First-principles data

At the diffusion Monte Carlo on cohesion (with LDA's fixed nodes) level, thortveitite-type Sc2Si2O7 shows a DMC cohesive energy of 6.86 eV/atom.